DFT results

Within vdW-DF-C09, CaAg4P2 (Cmmm) is found to have a N(E) within ~0.2 eV of EF of 0.252 states/eV per atom.